First-principles data

We ran r2SCAN on a neutral vacant Ag site (site 1 of 2) in tetragonal Ag₂CdGeTe₄ (space group I4̄) (supercell size: 32 atoms, reference: pure elements) and found that its defect formation energy is 0.66 eV.

We ran r2SCAN on a neutral Rh vacancy in Sr3RhN3 (space group P63/m) (28-atom cell, from the pure elements) and found that its defect formation energy is 3.70 eV.

We ran PBEsol on a neutral vacant In site (site 1 of 4) in tetragonal MgY₂In₉ (space group P4/mmm) (supercell size: 24 atoms, reference: pure elements) (remark: doubtful) and found that its defect formation energy is 0.56 eV.

We ran r2SCAN on a neutral Al vacancy in MgPt6Al (space group P4/mmm) (32-atom cell, from the pure elements) and found that its defect formation energy is 3.55 eV.

We ran PBEsol on a neutral Te vacancy (site 4 of 6) in MgCd2Zn3Te6 (space group Pm) (24-atom cell, from the pure elements) and found that its defect formation energy is 2.46 eV.

When a neutral Ti antisite on the Pd site in hexagonal Ti₂Pt₃Pd₃ (space group P6₃/mmc) (supercell size: 48 atoms, reference: pure elements) is calculated with vdW-DF2 (remark: doubtful: it includes the strain energy of another functional's geometry), the defect formation energy is 0.16 eV.

We ran PBEsol on a neutral Pt vacancy in MgPtNiAl (space group F-43m) (32-atom cell, from the pure elements) and found that its defect formation energy is 1.80 eV.

When a neutral Ru antisite on the P site in tetragonal BaRu₂BP (space group I4mm) (supercell size: 25 atoms, reference: pure elements) is calculated with MACE-MPA-0 (machine-learned potential), the defect formation energy is 4.43 eV.

We ran PBEsol on a neutral Ti vacancy in Mg6YTi (space group P4/mmm) (32-atom cell, from the pure elements) and found that its defect formation energy is 0.37 eV.

When neutral H in an interstitial position in tetragonal MoMnCo₂ (space group P4/mmm) (supercell size: 32 atoms, reference: pure elements) is calculated with MACE-MPA-0 (machine-learned potential), the defect formation energy is -0.26 eV.

We ran HSE06 on a neutral O vacancy (4-fold site) in Mg2V2O7 (space group C2/m) (33-atom cell, from the pure elements) and found that its defect formation energy is 3.41 eV.

When a neutral Ag vacancy (site 2 of 3) in Ag2SnSe3 (space group Fdd2) (24-atom cell, from the pure elements) is calculated with vdW-DF3-opt2 (remark: doubtful: it includes the strain energy of another functional's geometry), the defect formation energy is 0.37 eV.